compound & system & method & remark & binding energy of F referenced to interstitial F (4.9 Å into the amorphous Al$_{2}$O$_{3}$), Fermi energy at the VBM of In$_{0.5}$Ga$_{0.5}$As, positive = bound [eV] & fluorine binding energy relative to the interstitial 4.9 Å inside amorphous Al$_{2}$O$_{3}$, with the Fermi level at the middle of the In$_{0.5}$Ga$_{0.5}$As band gap (positive if bound) [eV] & E$_{b}$,F (positive if bound) w.r.t. interstitial F 4.9 Å into amorphous Al$_{2}$O$_{3}$ at E$_{F}$ = E$_{C}$(In$_{0.5}$Ga$_{0.5}$As) [eV] \\
\hline
an O vacancy with added F near the interface of Al2O3 on As-terminated In0.5Ga0.5As(001) & 2.8 Å into the amorphous Al2O3 from interface 1, the upper As-terminated (001) face of In0.5Ga0.5As against Al2O3 & hybrid DFT (HSE06) & one site in one model; not checked against measurements & 2.08 & 1.56 & 1.04 \\